Calculated properties

The reaction Si(OH)(OtBu)3 → Si(OtBu)3* + OH* (Si(OH)(OtBu)3 = tris(tert-butoxy)(hydroxy)silane) on bare Ru(0001) (1.01 nm² cell) was studied in optB88-vdW//r2SCAN+rVV10 (remark: not checked against measurements), where its reaction energy with the products still adsorbed and the surface annealed, referenced to the separated reactants equals -1.70 eV.
Within GGA-PBEsol, Ag_6 adsorbed on F-for-N substituted TiN(111) (the next N layer fully replaced by F) (unreacted with the surface) (remark: the same calculation in r2SCAN+rVV10 missed its lab check; a larger cell may hold a lower, longer shape; an idealized termination) is found to have an energy of the heaped or upright form less the flat-lying form of 0.15 eV.
TiO2 (anatase, 12 f.u.) with 2 of the Ti sites occupied by Lu and 1 of the O sites vacant (lowest arrangement found, stress-free, space group P1, the ideal anatase cell's axes a ≤ b) was studied in LDA (remark: not checked against measurements; includes local shifts around the defects), where its site-averaged Ti polar displacement δa equals 0.007 Å, its mean Ti polar displacement ⟨ub⟩ equals 0.007 Å, its mean Ti polar displacement along the c axis equals 0.009 Å and its ionic contribution to the polarization based on formal charges equals 1.7 μC cm⁻².
Within a collision-limit estimate on CCSD(T)//PBE0-D3(BJ), the gas-phase reaction [BH2F]2 → 2 BH2F (remark: not checked against measurements) is found to have a maximum possible log10 k∞ at 200 °C, k∞ in s⁻¹ of 12.3.